BaAl2Ge2 (I4/mmm), (1 0 0) surface, 6.4 Å film | DFT (LDA) (remark: doubtful) | density of states within about 0.2 eV of the Fermi level: 0.411 states/eV per atom
Zr4VN4 (I4/m), (1 0 1) surface, 7.6 Å film | DFT-r2SCAN | density of states within about 0.2 eV of the Fermi level: 0.706 states/eV per atom
ScNi2Cu4 (I4/mmm), (1 0 1) surface, 11.2 Å film | DFT-HSE06 | density of states within about 0.2 eV of the Fermi level: 0.401 states/eV per atom
Ta5Mo3 (P4/mmm) | DFT-PBEsol | density of states within about 0.2 eV of the Fermi level: 0.872 states/eV per atom | shear modulus (Hill average): 65.58 GPa | Young's modulus (Hill average): 180.0 GPa | elastic constant C11: 376.4 GPa | elastic constant C12: 166.1 GPa | elastic constant C13: 166.7 GPa
MoAl (Fd-3m), (0 0 1) surface, 7.7 Å film | r2SCAN+SOC | density of states within about 0.2 eV of the Fermi level: 0.769 states/eV per atom
SrMgPt2Si2 (P-3m1) | TM | density of states within about 0.2 eV of the Fermi level: 0.371 states/eV per atom
Ta5Ru (C2/m), (1 0 0) surface, 4.8 Å film | DFT-r2SCAN | density of states within about 0.2 eV of the Fermi level: 0.947 states/eV per atom
Ru4FeIr4 (I4/mmm) | DFT-HSE06 | density of states within about 0.2 eV of the Fermi level: 0.760 states/eV per atom | spin polarisation near the Fermi level: -19.41 % | largest spin moment on one atom: 3.497 μB
MnFe3Co (Imm2) | DFT-HSE06 | density of states within about 0.2 eV of the Fermi level: 0.348 states/eV per atom | spin polarisation near the Fermi level: -44.25 % | largest spin moment on one atom: 3.522 μB
LuAlSi (Cmcm), (110) surface, 14.7 Å film | DFT-r2SCAN | density of states within about 0.2 eV of the Fermi level: 0.383 states/eV per atom
Pd6CuGa5 (P2/m), (0 0 1) surface, 6.1 Å film | DFT-HSE06 | density of states within about 0.2 eV of the Fermi level: 0.364 states/eV per atom
Pt2Pd2Ni5 (C2/m), (1 0 0) surface, 20.8 Å film | DFT-PBEsol | density of states within about 0.2 eV of the Fermi level: 1.602 states/eV per atom | spin polarisation near the Fermi level: -64.47 % | largest spin moment on one atom: 0.865 μB
Au4Cu5Zn, (100) film, about 13 Å thick (on the ordered crystal's own axes), with Hg for the outermost Au | DFT-PBEsol (remark: doubtful) | density of states within about 0.2 eV of the Fermi level: 0.271 states/eV per atom
Nb6CN2 (P-31m) | r2SCAN+SOC | density of states within about 0.2 eV of the Fermi level: 0.337 states/eV per atom
Pd2Ni (I4/mmm), (0 0 1) surface, 21.8 Å film | WC | density of states within about 0.2 eV of the Fermi level: 1.492 states/eV per atom | spin polarisation near the Fermi level: -66.82 % | largest spin moment on one atom: 0.897 μB
BaMg2 (P6_3/mmc), (10-10) surface, 5.7 Å film | DFT (LDA) | density of states within about 0.2 eV of the Fermi level: 0.838 states/eV per atom
CaCo2Si2, (100) film, about 10 Å thick | HISS | density of states within about 0.2 eV of the Fermi level: 0.282 states/eV per atom
CrIrNi, (010) film, about 8 Å thick (on the ordered crystal's own axes), with V for the outermost Cr | DFT-PBEsol | density of states within about 0.2 eV of the Fermi level: 1.034 states/eV per atom
MnFeB3 (Cmcm), (0 0 1) surface, 5.9 Å film | r2SCAN+rVV10 | density of states within about 0.2 eV of the Fermi level: 0.311 states/eV per atom | spin polarisation near the Fermi level: -33.09 % | largest spin moment on one atom: 2.949 μB
MnCu2Zn6 (C2/m), (1 0 0) surface, 10.5 Å film | r2SCAN+rVV10 (remark: not the ground state) | density of states within about 0.2 eV of the Fermi level: 0.382 states/eV per atom | spin polarisation near the Fermi level: -12.26 % | largest spin moment on one atom: 3.800 μB
TaSn2 (P6_422), (0001) surface, 7.4 Å film | r2SCAN-L | density of states within about 0.2 eV of the Fermi level: 1.124 states/eV per atom
In3Se (R-3m) | DFT (LDA) | density of states within about 0.2 eV of the Fermi level: 0.380 states/eV per atom | mean Fermi velocity: 9.292 10⁵ m/s
La2RhAl4Ge2 (I4/mmm), (1 0 0) surface, 6.4 Å film | DFT-r2SCAN | density of states within about 0.2 eV of the Fermi level: 0.476 states/eV per atom
Au3GaSn (P2_1/m), (0 1 0) surface, 6.3 Å film | DFT-PBEsol (remark: doubtful) | density of states within about 0.2 eV of the Fermi level: 0.368 states/eV per atom